crystal & system & functional & remark & result \\
\hline
bare NiAl(110) & surface Ni atom (bonded to 6 Al and 4 Ni; 0.2 Å below the surface's top heavy atom; one of 8 alike) & r²SCAN on r²SCAN+rVV10 geometries & - & Bader charge of Ni (ground state) -1.72 e; Bader charge of Ni (with the core hole, counting its charge) -0.91 e \\
bare NiSi(010), in the setting Pnma, whose b is the shortest axis & surface Ni atom (bonded to 4 Si, and to S of the adsorbate; 0.2 Å above the adsorbate-free surface's top heavy atom; one of 2 alike) beside intact adsorbed H2S, coverage 0.89 per nm² & r²SCAN on r²SCAN+rVV10 geometries & the thin slab distorts; the surface is metastable, as it has a lower form; at best metastable, as a reacted form is lower; a bond of the surface opens & Bader charge of Ni (ground state) -0.30 e; Bader charge of Ni (with the core hole, counting its charge) 0.04 e; range of the initial-state Ni 2p3/2 shifts over the like atoms (highest less lowest) 0.07 eV \\